At the r²SCAN+U level, NiHf2O5 (space group No. 14) shows a site magnetic moment (max.) of 1.64 μB, a magnetization of 0.00 T and an energy change from FM to the most stable non-FM ordering of -64 meV per magnetic atom.